DFT results

atomic I overlayer on the Si-terminated (112) plane of WSi2 with tetragonal crystal structure, 1.24 nm² cell | optB88-vdW//rev-vdW-DF2 (remark: not checked against measurements; the surface itself rearranges) | mean formation energy per adsorbate (5.6 per nm², against I2(g)): -1.44 eV | mean formation energy per adsorbate (6.4 per nm², against I2(g)): -1.31 eV | mean formation energy per adsorbate (7.2 per nm², against I2(g)): -1.22 eV | mean formation energy per adsorbate (8.0 per nm², against I2(g)): -1.10 eV | mean formation energy per adsorbate (8.8 per nm², against I2(g)): -0.89 eV | mean formation energy per adsorbate (9.6 per nm², against I2(g)): -0.72 eV
single Sb atom on free-standing ML 1H-WS2 with an in-plane S divacancy, both vacancies in the top face at adjacent sites | HSE06+rVV10 on r2SCAN+rVV10 geometries (remark: not checked against measurements) | barrier to pass through the sheet from where it lands (from above): 7.20 eV | barrier to pass through the sheet from where it lands (from below): 4.00 eV
MoOCl3* → MoCl3* + O* on the Si-terminated (10-11) surface of hexagonal MoSi2 | harmonic transition-state theory on r2SCAN+rVV10//rev-vdW-DF2 (remark: the same calculation in rev-vdW-DF2 missed its lab check on barriers; the surface itself rearranges) | log10 of the forward rate constant in s⁻¹ (200 °C): 6.0 | log10 of the forward rate constant in s⁻¹ (300 °C): 7.1 | log10 of the forward rate constant in s⁻¹ (400 °C): 7.9 | log10 of the backward rate constant in s⁻¹ (300 °C, per site at unit coverages): 5.1 | log10 of the reaction probability per collision from the gas (300 °C): 0.0
[Cr(H2O)6]³⁺(aq) + C6H4O2²⁻(aq) ⇌ [Cr(C6H4O2)(H2O)4]⁺(aq) + 2 H2O, ligand, in any protonation state: catecholate | PBE0-D3(BJ)/SMD//B3LYP-D4 with 12 explicit outer waters (remark: the same calculation in ωB97M-V/SMD missed its lab check; the method's mean absolute error on like measurements is 2.2 log units) | log10 of the binding constant at 25 °C: 22.1
(101) surface of α-cristobalite SiO2 with a single-silanol density of 4.9 nm⁻², C atom (in a molecule with no bond to the surface; bonded to 3 H and C; one of 2 alike) of intact adsorbed SiMe3(NEt2), coverage 0.61 per nm² | HSE06 ΔSCF on r2SCAN+rVV10 geometries (remark: its lab check passed, but had no case like this) | core-level C 1s binding energy (from the vacuum level of the adsorbate-free surface, calibrated to one measured line): 290.21 eV
gaseous Al(N(CH3)2)2Br, 10 Pa in 100 Pa of N2 | unimolecular rate theory on ωB97M(2)//PBE0-D3(BJ) (remark: the same calculation in ωB97M-V missed its lab check on main-group rates) | log10 of the total one-step unimolecular decomposition rate in s⁻¹ (100 °C): -11.8 | log10 of the total one-step unimolecular decomposition rate in s⁻¹ (200 °C): -6.4 | log10 of the total one-step unimolecular decomposition rate in s⁻¹ (300 °C): -2.9 | log10 of the total one-step unimolecular decomposition rate in s⁻¹ (400 °C): -0.4 | temperature at which the total one-step unimolecular decomposition rate reaches 0.01 s⁻¹: 335 °C
Pca2₁ ZrO2 with Y on 6.25% and Ta on 6.25% of the cation sites, stress-free, one quasi-random Zr28Y2Ta2O64 cell | r2SCAN+rVV10 | effective coordination number of O: 3.4 | mean bond length of O: 2.141 Å
bixbyite yttria, Ru_Y defect, on the 8a site with 6 O neighbours at a mean 2.28 Å | DD-RSH-CAM (remark: not converged with the cell's size; less sure for a partly filled d or f shell; a charge may not be stable; the carriers may be the host's own; the host's gap may be too wide) | transition level above valence band (+4/+3): 0.63 eV | transition level below conduction band (+4/+3): 6.45 eV | transition level above valence band (+3/+2): 0.84 eV | transition level below conduction band (+3/+2): 6.25 eV
an antiparallel bilayer of SnSe2 on ZrSe2 midway between AbC AcB and AbC BaC stacking, sites lettered from the bottom, anions in capitals, strained to a common lattice | rev-vdW-DF2 (remark: not checked against measurements) | electrostatic potential step (vacuum above minus below): 20.5 mV
free-standing (011) slab of polar orthorhombic (Pca21) HfO2 with 8 cation layers, polar axis c, with 1 × (F⁻ added on the positive face and H⁺ added on the negative face) per 37 Å² cell | r2SCAN+rVV10 (remark: not checked against measurements) | mean bond length of O bound to 2 cations (at the polarization's negative face): 2.05 Å | mean Bader charge of O bound to 2 cations (at the polarization's negative face): -1.31 e | mean bond length of O bound to 3 cations (at the polarization's negative face): 2.11 Å | mean Bader charge of O bound to 3 cations (at the polarization's negative face): -1.31 e | mean bond length of OH bound to 2 cations (at the polarization's negative face): 2.19 Å | mean Bader charge of OH bound to 2 cations (at the polarization's negative face): -0.71 e
clean Ru(0001) surface, reaction [C4H9S]* + Hf(NO3)4 → NO3* + [C4H9S]Hf(NO3)3 at a full inhibitor layer of butanethiol (bound by BuSH → C4H9S* + ½ H2; 5.7 per nm²), less one molecule per cell,, 1.57 nm² cell | optB88-vdW//r2SCAN+rVV10 (remark: not checked against measurements) | reaction energy (from the separated reactants to the separated products): 1.83 eV
perovskite SrTiO3 with 6 La for Sr and 6 Al for Ti in 8 formula units, one quasi-random cell, stress-free, space group Ama2, pseudocubic axes a ≤ b ≤ c | DFT (PBEsol) (remark: not checked against measurements) | lattice constant a: 3.800 Å | lattice constant b: 3.812 Å | lattice constant c: 3.812 Å | volume per formula unit: 55.22 Å³ | mean bond angle at the anions that join octahedra: 168.2 degrees | largest deviation of a cell angle from 90°: 0.3 degrees
a-Si3N4 with 4.3 NH2/nm² and 4.3 NH/nm², MoO2Cl2 adsorbed on a full inhibitor layer of benzenethiol (bound by PhSH + NH2* → C6H5S* + NH3; 3.4 per nm²), 1.16 nm² cell, gas at 10 Pa | transition-state theory on optB88-vdW//r2SCAN+rVV10 (remark: not checked against measurements; one patch of a glass that a learned potential made; the slab has a lower form; with estimated vibrations) | log10 of the equilibrium fractional coverage by the intact molecule, ignoring reactions (400 °C): -8.7
the gas-phase protolysis BCl3 + CH3OH → BCl2OCH3 + HCl | PW6B95-D3(BJ)//ωB97X-D3(BJ) (remark: the same calculation in ωB97M-V missed its lab check on activation energies) | activation enthalpy at 298 K (from separated reactants, singlet path): 23.7 kJ/mol
SiH4 adsorbed on bare Si0.5Ge0.5(100), with buckled dimers (p(2×2)), coverage 0.82 per nm², intact | RPA@PBEsol//r2SCAN+rVV10 (remark: not checked against measurements; one random arrangement of the alloy) | adsorption energy (negative if bound): -0.28 eV
P42/nmc tetragonal ZrO2 containing 12.5% yttrium and 12.5% niobium on the metal sites, stress-free, one quasi-random Zr24Y4Nb4O64 cell | DFT (PBEsol) (remark: the same calculation in r2SCAN+rVV10 missed its lab check) | energy relative to the polar Pca21 phase: -18.3 meV per formula unit